When Ti4Al5 [I4/mmm] is calculated with r2SCAN meta-GGA, the relative spread of the superconducting gap over the Fermi surface (r2SCAN, with any SOC correction) is 69 %, the London magnetic penetration depth of the defect-free crystal is 76 nm, the clean-limit coherence length (r2SCAN, with any SOC correction) is 101 nm, the λep⟨(ħω)²⟩ in r²SCAN, including any correction for spin–orbit coupling is 347 meV² and the α²F-weighted log-average phonon energy from r2SCAN, including any correction for SOC is 21.5 meV. When V3S [I-42m] is calculated with r2SCAN meta-GGA, the relative spread of the superconducting gap over the Fermi surface (r2SCAN, with any SOC correction) is 20 %, the r2SCAN London penetration depth λL in the clean limit, including any SOC correction is 129 nm, the clean-limit coherence length (r2SCAN, with any SOC correction) is 28 nm, the λep⟨(ħω)²⟩ in r²SCAN, including any correction for spin–orbit coupling is 475 meV² and the α²F-weighted log-average phonon energy from r2SCAN, including any correction for SOC is 23.8 meV. We ran r2SCAN meta-GGA on Ti2VC3 [Immm] and found that its relative spread of the superconducting gap over the Fermi surface (r2SCAN, with any SOC correction) is 58 %, its r2SCAN London penetration depth λL in the clean limit, including any SOC correction is 52 nm, its clean-limit coherence length (r2SCAN, with any SOC correction) is 108 nm, its λep⟨(ħω)²⟩ in r²SCAN, including any correction for spin–orbit coupling is 1238 meV² and its α²F-weighted log-average phonon energy from r2SCAN, including any correction for SOC is 36.9 meV. When Ti4CN3 [Pm-3m] is calculated with r2SCAN meta-GGA, the relative spread of the superconducting gap over the Fermi surface (r2SCAN, with any SOC correction) is 51 %, the r2SCAN London penetration depth λL in the clean limit, including any SOC correction is 38 nm, the clean-limit coherence length (r2SCAN, with any SOC correction) is 105 nm, the λep⟨(ħω)²⟩ in r²SCAN, including any correction for spin–orbit coupling is 1178 meV² and the logarithmic average phonon frequency ω_log is 36.1 meV. We ran r2SCAN meta-GGA on Sc2TiN3 [I4/mmm] and found that its relative spread of the superconducting gap over the Fermi surface (r2SCAN, with any SOC correction) is 319 %, its r2SCAN London penetration depth λL in the clean limit, including any SOC correction is 47 nm, its clean-limit coherence length is 506 nm, its λep⟨(ħω)²⟩ in r²SCAN, including any correction for spin–orbit coupling is 841 meV² and its α²F-weighted log-average phonon energy from r2SCAN, including any correction for SOC is 34.7 meV. We ran r2SCAN meta-GGA on TiN (titanium nitride) and found that its relative spread of the superconducting gap over the Fermi surface (r2SCAN, with any SOC correction) is 36 %, its r2SCAN London penetration depth λL in the clean limit, including any SOC correction is 33 nm, its clean-limit coherence length (r2SCAN, with any SOC correction) is 49 nm, its λep⟨(ħω)²⟩ in r²SCAN, including any correction for spin–orbit coupling is 1271 meV², its α²F-weighted log-average phonon energy from r2SCAN, including any correction for SOC is 33.6 meV and its depairing current density Jd of the defect-free crystal is 187.2 MA/cm². We ran r2SCAN meta-GGA on cubic Laves phase lanthanum dialuminide and found that its relative spread of the superconducting gap over the Fermi surface (r2SCAN, with any SOC correction) is 21 %, its r2SCAN London penetration depth λL in the clean limit, including any SOC correction is 67 nm, its clean-limit coherence length (r2SCAN, with any SOC correction) is 120 nm, its λep⟨(ħω)²⟩ in r²SCAN, including any correction for spin–orbit coupling is 239 meV², its α²F-weighted log-average phonon energy from r2SCAN, including any correction for SOC is 15.5 meV and its μ₀H_c(0 K) is 32 mT. When Sc5Rh15B [P4/mmm] is calculated with r2SCAN meta-GGA, the relative spread of the superconducting gap over the Fermi surface (r2SCAN, with any SOC correction) is 67 %, the r2SCAN London penetration depth λL in the clean limit, including any SOC correction is 57 nm, the clean-limit coherence length (r2SCAN, with any SOC correction) is 349 nm, the λep⟨(ħω)²⟩ in r²SCAN, including any correction for spin–orbit coupling is 160 meV² and the logarithmic average phonon frequency ω_log is 15.6 meV. We ran r2SCAN meta-GGA on Ga3Se4 [Fd-3m] and found that its relative spread of the superconducting gap over the Fermi surface (r2SCAN, with any SOC correction) is 29 %, its r2SCAN London penetration depth λL in the clean limit, including any SOC correction is 62 nm, its clean-limit coherence length (r2SCAN, with any SOC correction) is 407 nm, its λep⟨(ħω)²⟩ in r²SCAN, including any correction for spin–orbit coupling is 136 meV², its α²F-weighted log-average phonon energy from r2SCAN, including any correction for SOC is 11.3 meV and its depairing current density Jd of the defect-free crystal is 6.5 MA/cm². We ran r2SCAN meta-GGA on Sc4Pd2In5 [P2/m] and found that its relative spread of the superconducting gap over the Fermi surface (r2SCAN, with any SOC correction) is 86 %, its r2SCAN London penetration depth λL in the clean limit, including any SOC correction is 65 nm, its clean-limit coherence length (r2SCAN, with any SOC correction) is 268 nm, its λep⟨(ħω)²⟩ in r²SCAN, including any correction for spin–orbit coupling is 130 meV² and its α²F-weighted log-average phonon energy from r2SCAN, including any correction for SOC is 10.9 meV. We ran r2SCAN meta-GGA on rock-salt indium phosphide and found that its relative spread of the superconducting gap over the Fermi surface (r2SCAN, with any SOC correction) is 65 %, its r2SCAN London penetration depth λL in the clean limit, including any SOC correction is 46 nm, its clean-limit coherence length (r2SCAN, with any SOC correction) is 37 nm, its electron–phonon coupling constant times mean square phonon energy is 314 meV² and its α²F-weighted log-average phonon energy from r2SCAN, including any correction for SOC is 14.0 meV. We ran r2SCAN meta-GGA on Ti2ZnC [P6_3/mmc] and found that its relative spread of the superconducting gap over the Fermi surface (r2SCAN, with any SOC correction) is 184 %, its r2SCAN London penetration depth λL in the clean limit, including any SOC correction is 56 nm, its clean-limit coherence length (r2SCAN, with any SOC correction) is 986 nm, its λep⟨(ħω)²⟩ in r²SCAN, including any correction for spin–orbit coupling is 419 meV² and its α²F-weighted log-average phonon energy from r2SCAN, including any correction for SOC is 15.5 meV.